Calculated properties

With r2SCAN, we obtain for Au2NiSn (P4/mmm) a ΘD (elastic) of 163.2 K.